Simulation summary

According to r2SCAN+rVV10, Cr2 Sn1 Te5 (#12) (remark: the magnetic order is undecided) has a net moment of 0.00 μB/atom.
According to r2SCAN, by a search for non-collinear orders, K3OsNb2O9 (P-3m1) has a net moment with spins free to turn of 0.00 μB per formula unit.
According to DFT-HSE06, Bi1 Mo1 O3 (#161) has a mean altermagnetic splitting in HSE06 of 0.037 eV.
According to HSE06 fit to orders, Bi1 Fe2 La1 O6 (#146) (transition: Curie) has a mean-field Curie temperature by the fit to orders in HSE06 of 796 K, a Curie-Weiss temperature by the fit to orders in HSE06 of -888 K and a magnon bandwidth by the fit to orders in HSE06 of 82 meV.
According to DFT-r2SCAN, Cr5Te8 (P-3m1) has a bulk modulus of 42 GPa.
According to r2SCAN with spin-orbit coupling, self-consistent, Ir7 Mn13 (#83) has a self-consistent anisotropy constant K in r2SCAN of 5.31 MJ/m³ and a self-consistent anisotropy energy per magnetic atom in r2SCAN of 0.707 meV.
At the DFT-r2SCAN level, monoclinic gadolinium oxide (#12) shows a net moment of 0.00 μB/atom.
At the r2SCAN+rVV10 level, Cu3VS3 (Cmm2) (remark: the magnetic order is undecided) shows a largest atomic moment of 1.72 μB, a magnetisation of 0.03 T and a size of the spin polarisation at Fermi level of 36 %.
At the DFT-r2SCAN level, Ge1 Pd1 Y1 (#59) shows a density of 7.63 g/cm³, an energy above competing phases of -55 meV/atom, a cohesive energy of 5.09 eV/atom and a states at Fermi level of 0.30 per eV per atom.
According to r2SCAN+rVV10, the (112) surface of Rb2SCl4 (I4/mmm) has a surface energy of 0.19 J/m2.
According to DFT-r2SCAN, Ca1 Co2 N2 (01-11) (#164) has a surface energy of 0.84 J/m2.
According to DFT-r2SCAN, B1 La7 (#148) has a density of 5.88 g/cm³ and a cohesive energy of 4.16 eV/atom.
At the DFT-HSE06 level, KCaAsO4·8H2O (#38) shows a theoretical band gap of 6.38 eV.
According to DFT-r2SCAN, Al3 Cr1 Ti12 (#187) has a volume of 16.6 Å³/atom.
According to r2SCAN+rVV10, Ge2 In2 S3 (#199) has a density of 3.92 g/cm³, an energy above competing phases of 444 meV/atom and a cohesive energy of 3.34 eV/atom.
According to DFT-r2SCAN, CaMnGe (P-62m) has an energy of formation of -0.52 eV/atom.
According to G0W0@r2SCAN, KTaS4 (P1) (start: r²SCAN) has a least direct gap by G0W0 from r2SCAN of 2.68 eV and an excess of the least direct gap over the band gap by G0W0 from r2SCAN of 0.00 eV.
According to r2SCAN+rVV10, C1 F8 Sn1 (#111) has a density of 4.08 g/cm³, an energy above competing phases of 103 meV/atom and a cohesive energy of 4.08 eV/atom.
According to DFT-HSE06, Hf1 La2 O5 (#15) has a theoretical band gap of 5.11 eV.
According to DFT-r2SCAN, B2 Nb7 (#83) has a density of 8.17 g/cm³, an energy above competing phases of 60 meV/atom, a cohesive energy of 6.71 eV/atom and a states at Fermi level of 0.73 per eV per atom.
According to DFT-r2SCAN, F12 H2 Li1 Na1 Ti2 (#1) has a shear modulus of 13 GPa and a Young's modulus of 30 GPa.
According to the RPA on two polymorphs, yttrium orthovanadate (YVO4) (#141) has a correction by the RPA to the energy above the start of 0.0 meV per atom and an energy above the start by the RPA of 0.0 meV per atom.
According to the RPA on formation and cohesion (on r2SCAN's orbitals), LiBe2AlO4 (R3m) has a formation energy by the RPA of -3.04 eV per atom and a cohesive energy by the RPA of 5.65 eV per atom.
At the DFT-r2SCAN level, Fe9 Hf2 Th1 (#166) shows a self-consistent anisotropy field in r2SCAN of 5.3 T, a self-consistent magnetic hardness κ in r2SCAN of 1.48, a self-consistent bound on the energy product in r2SCAN of 290 kJ/m³ and a magnetisation μ0M in r2SCAN of 1.21 T.